Calculated properties

[DFT-r2SCAN] VTaC₂ (space group R3̄m): density of electronic states g(E) within roughly 0.4 eV on either side of the Fermi level = 0.412 states/eV per atom
[DFT (LDA)] FeNiTlTeS (space group C222₁) (remark: not the ground state): density of electronic states g(E) within roughly 0.4 eV on either side of the Fermi level = 0.767 states/eV per atom, spin polarization around the Fermi energy = 2.31 %, max. atomic spin moment ms = 1.728 μ_B
[DFT-r2SCAN] W2Ta2S3Se5 (space group P3m1): density of electronic states g(E) within roughly 0.4 eV on either side of the Fermi level = 0.352 states/eV per atom
[DFT-PBEsol] Pt₃Ni₅Si₄ (space group P3m1), Bi incorporated on the Si sublattice (Bi_Si) (next to 8 Ni and 3 Pt), 8.33% Bi-doped: density of electronic states g(E) within roughly 0.4 eV on either side of the Fermi level = 0.407 states/eV per atom
[r²SCAN+rVV10] Mn₃Co₂Ni₇ (space group P2/m), neutral vacancy on the Ni sublattice (V_Ni) (site 5 of 5), 24-site supercell: density of electronic states g(E) within roughly 0.4 eV on either side of the Fermi level = 0.709 states/eV per atom, spin polarization around the Fermi energy = -46.38 %, net spin magnetisation per cell = 38.15 μ_B, max. atomic spin moment ms = 3.614 μ_B
[LAK] Ni₄GeSi₃ (space group Amm2): density of electronic states g(E) within roughly 0.4 eV on either side of the Fermi level = 0.272 states/eV per atom
[rev-vdW-DF2] Sn₂Re₂AsS₇ (space group P3m1), short dopant–dopant distance: density of electronic states g(E) within roughly 0.4 eV on either side of the Fermi level = 0.318 states/eV per atom
[DFT-PBE] Lu₂Co₃Ru₃B₄ (space group Cmmm): density of electronic states g(E) within roughly 0.4 eV on either side of the Fermi level = 0.530 states/eV per atom